First-principles data

At the binary-encounter-Bethe (BEB) theory on G0W0 levels//ωB97X-D3(BJ) level, gaseous HfF4(OMe2) (name: (dimethyl ether)tetrafluorohafnium) (remark: not checked against measurements) shows a total electron impact ionisation cross-section at 15 eV of 0.317 Å², a total electron impact ionisation cross-section at 20 eV of 3.02 Å², a total electron impact ionisation cross-section at 30 eV of 7.92 Å², a total electron impact ionisation cross-section at 50 eV of 12.9 Å², a total electron impact ionisation cross-section at 70 eV of 14.9 Å² and a total electron impact ionisation cross-section at 100 eV of 15.6 Å².